First-principles data

the reaction Ru(C6H6)(chd)* → Ru(C6H6)* + chd* on Ru(10-15) precovered with 5.9 O per nm², 1.69 nm² cell, chd: 1,3-cyclohexadiene / r2SCAN+rVV10//rev-vdW-DF2 (remark: the same calculation in rev-vdW-DF2 missed its lab check on clean surfaces' barriers; the layer rearranges into a higher form than its reference, and a lower one may exist; an adsorbate's ring lies on the surface, and has nearly left its metal; the barrier may be far too high, as the path may not begin at the reactant's lowest pose; the search may have missed a lower arrangement of the layer; no saddle was found on the path) / energy of the proposed path's top above the adsorbed reactant: 0.90 eV
reaction SiH2I2* → SiH2I* + I* on Si-terminated C54-TiSi2(111) precovered with 3.9 (Cp) per nm², in-plane cell area 1.82 nm² / optB88-vdW//rev-vdW-DF2 (remark: the same calculation in rev-vdW-DF2 missed its lab check on clean surfaces' barriers; an adsorbed state may be short-lived; it may split as it lands; the layer has a lower arrangement that the search missed; the barrier may be far too high, as the top wasn't joined to the reactant; no saddle, as the path falls straight to the products) / energy of the proposed path's top above the adsorbed reactant: 1.13 eV
the reaction SiH2I2* → SiH2I* + I* on Si-terminated CoSi2(111) precovered with 3.4 (EtCp) per nm², 1.49 nm² cell / rev-vdW-DF2 (remark: this method missed its lab check on clean surfaces' barriers; the layer has a lower arrangement that the search missed; a lower path may have been missed; no saddle, and the path may rise further) / energy of the proposed path's top above the adsorbed reactant: 2.20 eV / energy of the proposed path's top relative to the gas-phase reactant: 1.72 eV
the reaction Al(CH3)2* → Al(CH3)* + CH3* on Al/Ru-terminated RuAl(110) / rev-vdW-DF2 (remark: this method missed its lab check; no saddle, as the path falls straight to the products) / energy of the proposed path's top above the adsorbed reactant: 0.00 eV
surface reaction CCCC(CF)O* → CCCC(C)O* + F* over θ-CuAl2(101) (Al/Cu termination) / optB88-vdW//rev-vdW-DF2 (remark: the same calculation in rev-vdW-DF2 missed its lab check; the surface itself rearranges; the barrier may be far too high, as the top wasn't joined to the reactant; no saddle, as the path falls straight to the products) / energy of the proposed path's top above the adsorbed reactant: 0.78 eV
the reaction Al(dmap)I2* → Al(dmap)I* + I* on Al-terminated NiAl(100), dmap: 1-dimethylamino-2-propoxide / rev-vdW-DF2 (remark: this method missed its lab check; no saddle, as the path falls straight to the products) / energy of the proposed path's top above the adsorbed reactant: 0.06 eV / energy of the proposed path's top relative to the gas-phase reactant: -2.87 eV
O3* dissociation to O2* + O* on O/Ir(211) with an initial coverage of 9.1 O atoms/nm², in-plane cell area 1.09 nm² / r2SCAN+rVV10//rev-vdW-DF2 (remark: the same calculation in rev-vdW-DF2 missed its lab check on clean surfaces' barriers; the layer rearranges into a higher form than its reference, and a lower one may exist; an adsorbed state may be short-lived; it may split as it lands; the layer has a lower arrangement that the search missed; the search may have missed a lower arrangement of the layer; no saddle, as the path falls straight to the products) / energy of the proposed path's top above the adsorbed reactant: 0.20 eV
the reaction BHF2* → BF2* + H* on Pt(111) / RPBE//rev-vdW-DF2 (remark: no saddle was found on the path) / energy of the proposed path's top above the adsorbed reactant: 0.02 eV / energy of the proposed path's top relative to the gas-phase reactant: 0.08 eV
(CH3)3CN ligand dissociation Mo((CH3)3CN)2Cl2* → Mo((CH3)3CN)Cl2* + (CH3)3CN* on molybdenum(110) at an Zn precoverage of 14.3 nm⁻², in-plane cell area 1.75 nm² / RPBE//rev-vdW-DF2 (remark: an adsorbed state may be short-lived; the barrier may be far too high, as the top wasn't joined to the reactant; no saddle, as the path falls straight to the products; the reactant is unbound in this method, so this means little) / energy of the proposed path's top above the adsorbed reactant: 1.26 eV
elementary step *SiBr2CH3 → *SiBrCH3 + *Br on tetragonal-phase MoSi2(110) with mixed Mo/Si termination / RPBE//rev-vdW-DF2 (remark: no saddle, and the path may rise further) / energy of the proposed path's top above the adsorbed reactant: 0.13 eV